Simulation summary

- baddeleyite-type hafnia, defect pair of carbon substituting for oxygen and yttrium substituting for hafnium, lowest-energy configuration for each charge state: DD-r2SCAN (remark: not checked against measurements) defect relaxation volume for q = 0 10.0 Å^3